Computed values

crystal, symmetry, theory, result
Mg2Cd2HgTe5, "Imm2, orthorhombic", MACE-MPA-0 (machine-learned potential), shear modulus (Hill average) 12.57 GPa; Young's modulus (Hill average) 33.53 GPa; Poisson's ratio (Hill average) 0.334; longitudinal speed of sound in a polycrystal 3.135 km/s; transverse speed of sound in a polycrystal 1.566 km/s; elastic Debye temperature 158.4 K
CdGa4Sb4Te, R3m, PET-OMAD-S (machine-learned potential), shear modulus (Hill average) 23.29 GPa; Young's modulus (Hill average) 59.77 GPa; elastic constant C11 80.71 GPa; elastic constant C12 29.61 GPa; elastic constant C13 25.68 GPa; elastic constant C33 90.00 GPa
Sr4SnAs, "Cmcm, orthorhombic", PBEsol, shear modulus (Hill average) 19.42 GPa; Young's modulus (Hill average) 47.90 GPa; Poisson's ratio (Hill average) 0.233; longitudinal speed of sound in a polycrystal 3.574 km/s; transverse speed of sound in a polycrystal 2.108 km/s; elastic Debye temperature 213.7 K
GeSi4C, Cm, PET-OMAD-S (machine-learned potential), shear modulus (Hill average) 66.42 GPa; Young's modulus (Hill average) 165.8 GPa; Poisson's ratio (Hill average) 0.248; Vickers hardness (empirical estimate) 10.03 GPa; longitudinal speed of sound in a polycrystal 7.767 km/s; transverse speed of sound in a polycrystal 4.497 km/s